Computed values

Q: What does LDA give for ordered Sn₀.₁₂₅Ge₀.₁₂₅Si₀.₇₅ (Pmm2) (+4.5% shear strain between [010] and [001])?
A: The E_strained − E_unstrained is 9.193 meV/atom and the stress in shear is 3.075 GPa.

Task: estimate the LDA result for Zn₆S₂Se₃Te (P3m1) (remark: doubtful: it includes the strain energy of another functional's geometry).
Answer: E_f -0.68 eV atom⁻¹